Calculated properties

Ge<sub>5</sub>Si<sub>3</sub> (R3m) ([0001] axis strained uniaxially by +1.5%) was studied in GFN1-xTB (tight binding) (remark: doubtful: the gap is so narrow that the bands may be inverted), where its average electron effective mass equals 0.27 m_0.
Pt<sub>2</sub>Ni<sub>2</sub>GeSi<sub>3</sub> (Pm) ((010)-plane biaxial strain: +2%, cell clamped out of plane) was studied in DFT-PBE, where its electronic density of states near the Fermi level (within about 0.2 eV) equals 0.365 states/eV per atom, its total energy per atom referenced to zero strain equals 11.43 meV per atom and its mean biaxial stress (tension positive) equals 6.271 GPa.
Within PBE+D3(BJ), ScInTe3 (P3m1) (remark: doubtful: the gap is so narrow that the bands may be inverted) is found to have a hole eff. mass (directional harmonic avg.) of 0.599 m_0.
Zn<sub>2</sub>SbI (P-6m2) (at 0.5 gigapascals) was studied in DFT-PBEsol, where its lattice parameter a equals 4.043 Å, its lattice parameter c equals 6.830 Å, its crystallographic density D<sub>x</sub> equals 6.518 g/cm3, its avg. NN distance r<sub>NN</sub> equals 2.816 Å and its average nearest-neighbor distance at the 6-coordinate Sb site equals 2.731 Å.
AuCuSn8 (C222) was studied in DFT-r2SCAN (remark: doubtful: it includes the strain energy of another functional's geometry), where its ΔH<sub>f</sub> equals 0.09 eV atom⁻¹.
ZrTa<sub>6</sub>C<sub>7</sub> (R-3m) was studied in DFT (LDA) (remark: doubtful: it includes the strain energy of another functional's geometry), where its ΔH<sub>f</sub> equals -0.79 eV atom⁻¹.
Within PET-OMat-S (machine-learned potential), TiPdSi2 (Pmc21) (-1.5% biaxial strain in the (001) plane) is found to have a mean atomic volume of 14.8 Å³/atom.
Al<sub>3</sub>BN<sub>4</sub> (P-43m) ((001) biaxial strain, ε = +3.6%) was studied in DFT-PBE, where its average ε<sub>∞</sub> equals 4.938, its static refractive index n(0) averaged over directions equals 2.222 and its optical anisotropy Δn (n<sub>e</sub> − n<sub>o</sub>) equals 0.003.